{"compound": "Ag4 Sc1 Sn3 Te8", "space_group": "R3̄m, rhombohedral", "system": "(011̄2) slab", "method": "r2SCAN", "work function [eV]": 5.1}
{"compound": "Hf3 N1", "space_group": "R3̄m, rhombohedral", "method": "r2SCAN", "net moment [μB/atom]": 0.0}
{"compound": "Bi1 Cu1 Ni1", "space_group": "Fm3̄m, cubic", "method": "r²SCAN+rVV10", "energy of formation [eV/atom]": 0.1}
{"compound": "AcO", "space_group": "P3m1", "method": "r²SCAN+rVV10", "volume [Å³/atom]": 23}